Calculated properties

With RPBE, we obtain for S diffusion along the coincidence-site-lattice interface between Rh(111) and O-terminated α-quartz SiO2(0001) (matched at 13:4 surface cells, rotated by 13.9°, SiO2 strained by -1.5% and -1.5%) (remark: the same calculation in r2SCAN missed its lab check; an idealized interface) an Em(S_Rh–V_Rh) along [-101] of 2.03 eV, an Em(S_Rh–V_Rh) along [1-21] of 2.03 eV, an Em(S_i) along [-101], interstitial or interstitialcy of 0.97 eV and an Em(S_i) along [1-21], interstitial or interstitialcy of 0.97 eV.